- low-density a-InGaZnO<sub>4</sub> (5.53 g/cm³) with interstitial O, charge -1, with O bonded to Zn at 1.95 Å, In at 2.12 Å: DFT-r2SCAN (remark: a learned potential made the glass) atoms-in-molecules (AIM) charge on that oxygen atom -0.89 e